Computed values

PBEsol run on Ca₂NBr in R3̄m, (112̄0) surface plane, thickness t = 3.7 Å finished: surface energy per unit area = 0.64 J m⁻²